| crystal | symmetry | system | theory | remark | result |
|---|---|---|---|---|---|
| gas-phase DEA channel Re(OH)4 + e⁻ → Re(OH)3 + OH⁻ | - | - | ωB97M-V//ωB97X-D3(BJ) | not checked against measurements | thermochemical threshold at 0 K 1.67 eV |
| Ru(0001), with a quarter layer of O in hcp hollows (2×2) | - | intact adsorbed HCl, coverage 0.99 per nm² | r2SCAN on r2SCAN+rVV10 geometries | at best metastable, as a reacted form is lower | work function with the adsorbate present 4.90 eV |
| Ba-doped tetragonal (P42/nmc) Hf0.75Zr0.25O2 with Ba on 3.12% of cation sites and compensating vacancies on 1.56% of O sites | - | σ = 0, single SQS configuration, Hf23Zr8BaO63 | r2SCAN+rVV10 | the tetragonal cell is distorted, and is tetragonal only on average | ECN(Ba) 8.4; average bond length of Ba 2.622 Å; ECN(Hf) 6.7; average bond length of Hf 2.138 Å; ECN(Zr) 6.8; average bond length of Zr 2.155 Å |
| HfSiO4 (hafnium orthosilicate) | I41/amd, No. 141 | V_O defect, charge +1, spin 1/2, about Cs symmetry, nucleus: O with 1 Si at 1.61 Å and 2 Hf at 2.22 to 2.23 Å, 1.61 Å from the atom with the most spin | HSE | this charge is never the stable one | isotropic part of the ¹⁷O hyperfine tensor -53.1 MHz; anisotropic ¹⁷O hyperfine coupling constant b (A∥ = a + 2b) -13.6 MHz; quadrupolar coupling constant χ of oxygen-17 3.74 MHz; asymmetry parameter η 0.85; spin-up minus spin-down electron count in the atom's Voronoi cell 0.085 electrons; integrated s spin density inside the atomic PAW sphere 0.006 electrons |
| a-InGaZnO (In:Ga:Zn = 2:2:1) | - | H atom (neighbours In at 1.86 Å (which has 5 O), In at 2.00 Å (5 O); nearest O at 2.58 and 2.60 Å) at interstitial H (charge -1; as H on metal; nearest metals In at 1.9 Å, In at 2.0 Å, Ga at 2.6 Å, Ga at 3.1 Å and In at 3.1 Å) | HSE06 on r2SCAN geometries | such values missed their lab check, which had only other elements; a learned potential made the glass; usually not the lowest form at this charge | ²H QCC (C_Q) 0.065 MHz; electric field gradient asymmetry parameter 0.06 |
| mixed-dimer (2×4) reconstruction of clean GaP(001) | - | reaction Ga(CH3)3(g) → Ga(CH3)2* + CH3* (dissociative adsorption; Ga(CH3)2 goes to the P atom and CH3 to the Ga atom) at the two atoms of one dimer (bare Ga and bare P), periodic surface cell, 2.36 nm² | rev-vdW-DF2//r2SCAN+rVV10 | not checked against measurements | E_ads before reaction (negative = bound) -0.73 eV; reaction energy with the separated reactants as the zero of energy, to the product -1.20 eV |
| a-Si3N4 with 4.3 NH2/nm² and 4.3 NH/nm² | - | reaction NH2* + OctPO3H2 → C8H18O3P* + NH3 (OctPO3H2 = octylphosphonic acid), supercell area 2.33 nm², p_gas = 10 Pa | transition-state theory on optB88-vdW//r2SCAN+rVV10 | r2SCAN+rVV10 missed its lab check on sticking probabilities; its edge-sharing tetrahedra may be unusually reactive; one patch of a glass that a learned potential made; other bonds change too; the slab has a lower form; with estimated vibrations | log10 of the reverse rate constant in s⁻¹ at 250 °C 4.5 |
| Si DB backed by three Si atoms near the Si(001)/HfO2 interface | - | 0.6 Å into the Si from interface 1, the upper (001) face of Si against HfO2, total charge +1, reaction: Si-H + H in a bond of the channel → bare Si + H2 | HISS | one path at one site in one model; the same calculation in HSE06 missed its lab check | initial-state energy EIS referenced to an isolated neutral DB, H2(g) and a hole at the silicon valence band edge -0.89 eV; transition state (TS) energy with the noninteracting neutral dangling bond, H2 gas molecule and Si valence-band-edge hole as the reference 1.97 eV; final-state energy relative to the isolated neutral dangling bond, gas-phase H2 and a hole at the Si VBM -0.11 eV |
| gaseous MoO(OEt) | - | name: ethoxooxomolybdenum | r2SCAN-D4//ωB97X-D3(BJ) | not checked against measurements | vertical IE 7.77 eV; adiabatic ionisation energy 7.64 eV; E(neutral) − E(anion) with both at the neutral equilibrium geometry 0.66 eV; adiabatic electron affinity EA_ad 0.74 eV; anion vertical electron detachment energy (VEDE) 0.74 eV |
| the gas-phase dissociative ionization e⁻ + ZnMe(NEt2) → Zn(NEt2)⁺ + CH3 + 2 e⁻ | - | - | B2GP-PLYP-D3(BJ)//ωB97X-D3(BJ) | not checked against measurements | thermochemical threshold at 0 K 10.30 eV |
| hydroxylated bixbyite In2O3(111), with 3.4 bridging OH per nm² | - | surface O atom (bonded to 4 In; 2.2 Å below the surface's top heavy atom; one of 3 alike) | r2SCAN ΔSCF on r2SCAN+rVV10 geometries | - | O 1s BE (vs. E_vac, one-point calibration to experiment) 533.57 eV; O 1s binding energy shift relative to the substrate peak -0.30 eV; O 1s XPS shift due to initial-state effects, measured from the substrate's own peak -0.44 eV; screening component of the substrate-referenced oxygen 1s binding-energy shift 0.14 eV |
| wurtzite Al0.75Sc0.25N with B on 8.33% of the cation sites | - | (0001) film at +3% biaxial strain, one quasi-random Al32Sc12B4N48 cell, uniform polarization reversal through the layered hexagonal structure | GGA-PBEsol | not checked against measurements | ferroelectric switching barrier 84.7 meV per formula unit; energy difference between the reversed and initial states at fixed dopant positions 11.2 meV per formula unit |
| a-InGaZnO (In:Ga:Zn = 1:2:1) | - | Ga atom (bonded to 4 O; 3.97 Å from the defect) at an O vacancy holding one H (charge -1; as H on metal; the missing O was bonded to 3 In and 1 Ga; nearest metals Ga at 2.3 Å, In at 2.3 Å, In at 2.4 Å, In at 2.5 Å and Zn at 3.1 Å) | LAK on r2SCAN geometries | such values missed their lab check; a learned potential made the glass; it may ionize in a larger cell; metals trap two of the electrons, and in HSE06 such forms are almost never as stable as charge +1; includes a lasting rearrangement of the glass; the sign means little, as η is near 1 | ⁷¹Ga quadrupole coupling C_Q (eQV_zz/h) 12.7 MHz |
| dissociative (e,2e) reaction of gas-phase TaOCl2 leading to neutral TaCl2 and the O⁺ ion | - | - | CCSD(T)//ωB97X-D3(BJ) | not checked against measurements; a large triples correction; a ground state's spin is unsure | thermochemical threshold at 0 K 21.64 eV |
| OH⁻-mediated Ga–P bond scission in the GaP model cluster GaCl2(H2O)-PH2 in water | - | hydrolysis reaction, 3 additional explicit waters, etchant concentration 1 mol/L | PBE0-D3(BJ)/SMD//B3LYP-D4 | this method missed its lab check; includes the metal's uptake of water; the metal may hold too few waters | Gibbs free energy of association of the separated reactants into the reactant complex at 25 °C -64.0 kJ/mol; G(TS) − G(separated reactants) at 25 °C for forming Ga-O, breaking Ga-P and transferring H 44.0 kJ/mol; Gibbs free energy of the product complex relative to the separated reactants at 25 °C -59.8 kJ/mol |
| Ir(EtCp)(CO)2/O2 thermal ALD of Ir on Ir(111) with an additional H2 pulse at the end of each cycle | - | doses: 10 Pa for 2 s then 100 Pa for 10 s then 100 Pa for 10 s, with 5 s purges | a mean-field microkinetic model on r2SCAN+rVV10//rev-vdW-DF2 (worse than guessing on published processes) | this model missed its lab check; the precursor already loosens a ligand as it lands; the model has no sink for the precursor's carbon, so any that stays limits growth; self-limited growth; may be a numerical spike | net Ir GPC at 400 °C 16 atoms/nm² |